Computed values

Q: What does DFT-r2SCAN give for monoclinic Pu2Br2F3 (C2/m)?
A: The magnitude of ms(Pu) with SOC is 4.62 μ_B.

Task: estimate the DFT-r2SCAN result for orthorhombic intermetallic Ta3RuRh2 (Imma).
Answer: volume 16 Å^3/atom

Q: What does r2SCAN+U give for rhombohedral Li2CaNiF6 (lithium calcium nickel fluoride) (R3)?
A: The hole effective mass in the ab plane is 35 m_e and the hole effective mass along c is 21 m_e.

Q: What does DFT-r2SCAN give for tetragonal Ca8P5H (I-4)?
A: The volume is 23 Å^3/atom.

Task: estimate the DFT-r2SCAN result for GdReH9 (P63/mmc).
Answer: electron density-of-states effective mass 2.8 m_e, electron effective density of states (Nc) at 300 K 1.1e+20 cm^-3, separation between the lowest conduction band and the next one of the same spin 0.08 eV, hole effective mass 3.3 m_e, mh* (DOS) 7.8 m_e and effective density of states in the valence band at 300 K 5.5e+20 cm^-3

Task: estimate the r2SCAN+rVV10 result for RuTe8Cl2 (C2/c).
Answer: Ru 4d orbital occupancy per atom 7.5, VBM-referenced center of mass of the occupied Ru 4d partial DOS -2.44 eV, Te 5s orbital occupancy per atom 1.9, VBM-referenced center of mass of the occupied Te 5s partial DOS -11.53 eV, Te 5p orbital occupancy per atom 3.9 and VBM-referenced center of mass of the occupied Te 5p partial DOS -3.35 eV

Q: What does r2SCAN+rVV10 give for orthorhombic SiP (Cmc21)?
A: The ⟨q_Bader⟩(Si) is 1.49 e and the ⟨q_Bader⟩(P) is -1.49 e.

Task: estimate the DFT-r2SCAN result for GaCr2V2Se8 (Imm2).
Answer: theoretical VBM–CBM gap 0.0 eV